Computed values

According to r2SCAN, In2O3 (Ia-3) with Ge on 1.56% of the In sites (4.8×10²⁰ cm⁻³) (periodic array of neutral dopants, site beside 6 O, at the undoped r2SCAN lattice, site symmetry -3, no spin-orbit coupling) (remark: the same calculation in HSE06 missed its lab check; another form is close in energy, and other methods may prefer it) has a computed change in the band gap (undoped host with as many electrons in jellium) of -0.009 eV, a rise of the absorption edge (undoped host with as many electrons in jellium) of 0.846 eV, an optical effective mass (undoped host with as many electrons in jellium) of 0.329 m_e and a unscreened plasma energy (undoped host with as many electrons in jellium) of 1.41 eV.
According to TASK on r2SCAN geometries, heavily zinc-doped silicon (Fd-3m, 3.12% of sites substituted, 1.5×10²¹ cm⁻³) (periodic charge-neutral doping, pristine r2SCAN lattice constants, SOC not included) (remark: the same calculation in HSE06 missed its lab check) has a computed change in the band gap (undoped host with as many holes in jellium) of 0.068 eV, an optical effective mass (undoped host with as many holes in jellium) of 0.405 m_e and a unscreened plasma energy (undoped host with as many holes in jellium) of 3.25 eV.
At the TASK on r2SCAN geometries level, the F-43m InSb host with germanium incorporated at 6.25% of the indium lattice positions (9.0×10²⁰ cm⁻³) (periodically arranged neutral impurities, cell dimensions from r2SCAN+rVV10 for the undoped crystal, no spin-orbit interaction) (remark: the same calculation in HSE06 missed its lab check) shows a computed change in the band gap (undoped host with as many electrons in jellium) of -0.019 eV.
At the TASK on r2SCAN geometries level, the F-43m SiGe host with vanadium incorporated at 3.12% of the germanium lattice positions (7.3×10²⁰ cm⁻³) (ordered alloy phase, periodic dopants in the neutral charge state, undoped r2SCAN lattice vectors, spin-orbit effects omitted) (remark: the same calculation in HSE06 missed its lab check) shows a computed change in the band gap (undoped host with as many holes in jellium) of 0.018 eV, an optical effective mass (undoped host with as many holes in jellium) of 0.294 m_e and a unscreened plasma energy (undoped host with as many holes in jellium) of 1.85 eV.